Task: estimate the r2SCAN meta-GGA result for Zr2(CN2)N2 (P6_3/mmc, hexagonal).
Answer: energy of formation -1.28 eV/atom

Q: What does r2SCAN meta-GGA give for Fe2Cu2Si (Cmcm, orthorhombic)?
A: The energy of formation is -0.10 eV/atom.

Task: estimate the r2SCAN+rVV10 result for Cs4Na3CaSbTe3 (P21/m).
Answer: energy of formation -1.16 eV/atom

Q: What does r2SCAN meta-GGA give for YIn3Se6 (R3, rhombohedral)?
A: The energy of formation is -1.00 eV/atom.